Simulation summary

At the DFT-r2SCAN level, Cl substituting for Se in BeAg2GeSe4 [I-4] (1 in 16) shows an energy of substitution of -0.05 eV.
At the optPBE-vdW level, a S substitutional on P in ordered In0.5Ga0.5P0.5Sb0.5 [P3m1] (site fraction 1/9) (remark: doubtful) shows an energy of substitution of -0.33 eV.